{"compound": "amorphous InGaZnO4 (cooled at 270 K/ps)", "system": "O atom (neighbours Zn at 1.91 Å (which has 5 O), Zn at 2.03 Å (3 O), In at 2.09 Å (5 O), Zn at 2.36 Å (5 O); 2.6 Å from the defect) at interstitial H (charge -1; as H on metal; nearest metals Zn at 1.6 Å, In at 1.8 Å, Zn at 3.0 Å, Ga at 3.2 Å and In at 3.3 Å)", "method": "LAK ΔSCF on r²SCAN geometries", "remark": "not checked against measurements; a learned potential made the glass; usually not the lowest form at this charge; includes a lasting rearrangement of the glass; without the cell's charged background, about 0.2 eV higher per unit of positive charge", "XPS chemical shift ΔE_b of the O 1s level relative to its mean in the defect-free film [eV]": -1.22}